Computed values

We ran DFT (r2SCAN) on trigonal Mg₂Al₂Se₄S in P3̄m1, No. 164 and found that its formation enthalpy is -1.25 eV per atom.